First-principles data

compound & method & valence offset (film less substrate) [eV] & conduction offset (film less substrate) [eV] \\
\hline
tetragonal bismuth oxychloride (001)/cubic indium phosphide (100) heterojunction & r2SCAN+rVV10 with HSE06 band edges & -3.36 & -1.38 \\
cubic aluminum phosphide (110)/hexagonal yttrium fluorosulfide (0001) heterojunction, coincidence cell 3 & r2SCAN+rVV10 with HSE06 band edges & 1.34 & 0.0761 \\
rhombohedral sodium lutetium sulfide (10$\bar{1}$4)/cubic germanium(100) heterojunction & r2SCAN+rVV10 with HSE06 band edges & -2.60 & -0.0273 \\
cubic xenon(111)/trigonal CaMg$_2$As$_2$(0001) heterojunction, coincidence cell 2 & r2SCAN+rVV10 with HSE06 band edges & -4.38 & 0.752 \\